First-principles data

| crystal | space group | functional | result |
|---|---|---|---|
| CsPtS$_{2}$O$_{8}$ | P-1, no. 2 | r²SCAN | average phonon frequency 464 cm⁻¹; Θ$_{D}$ from the first moment of the phonon DOS 890 K; max. phononic bandgap width 202 cm⁻¹; phonon zero-point energy E$_{ZP}$ 86.3 meV atom⁻¹; constant-volume specific heat capacity at 298 K 0.386 J/(g K) |
| BiBr$_{2}$Cl | C2/m, no. 12 | r²SCAN+rVV10 | average phonon frequency of the Bi atoms 80 cm⁻¹; average phonon frequency of the Br atoms 93 cm⁻¹; average phonon frequency of the Cl atoms 142 cm⁻¹ |